{"compound": "amorphous SiO2 with 4.1 OH per nm²", "system": "reaction O-H* + Hf(NEtMe)4 → O-Hf(NEtMe)3* + HNEtMe (Hf(NEtMe)4 = tetrakis(ethylmethylamido)hafnium) at a full inhibitor layer of (dimethylamino)trimethylsilane (bound by SiMe3(NMe2) + H* → SiC3H9* + C2H7N; 2.8 per nm²), 1.45 nm² cell, gas at 10 Pa", "method": "transition-state theory on HSE06-D3(BJ)//r2SCAN+rVV10", "remark": "not checked against measurements; an unconfirmed saddle; one patch of a glass that a learned potential made; the slab has a lower form; with estimated vibrations", "kB T² d ln k/dT for the reaction from the adsorbed state at 250 °C [eV]": 2.01, "log10(k/s⁻¹) from the adsorbed state at 250 °C": -10.7, "log10 of the back-reaction rate constant in s⁻¹ at 250 °C": 6.9, "log10 of the reactive uptake coefficient at 250 °C": -24.8}
{"compound": "glassy InGaZnO4", "system": "In atom (bonded to 6 O; 2.76 Å from the defect) at an O vacancy (charge 0; the missing O was bonded to 3 In and 1 Ga; nearest metals In at 1.5 Å, In at 2.1 Å, Ga at 2.5 Å, In at 2.8 Å and Ga at 3.5 Å)", "method": "r²SCAN", "remark": "not checked against measurements; a learned potential made the glass; with the core hole its sign may differ", "initial-state chemical shift of the In 1s binding energy from its mean in the defect-free film [eV]": 0.46, "initial-state In 1s core-level shift (CLS) from the same atom's binding energy in the pristine structure [eV]": 0.12}